First-principles data

Q: What does r2SCAN+rVV10 give for a Ga atom (bonded to 3 C, and to As of the surface) of intact adsorbed GaMe3 on clean GaAs(110) (surface coverage 0.74 nm⁻²) (remark: at best metastable, as a reacted form is lower)?
A: The minimum bond distance r_min(Ga–C) is 1.96 angstrom, the length of the longest gallium–carbon bond is 2.01 angstrom, the Ga(adsorbate)-As(surface) bond distance is 2.68 angstrom and the height above the topmost non-hydrogen atom of the adsorbate-free surface is 2.0 angstrom.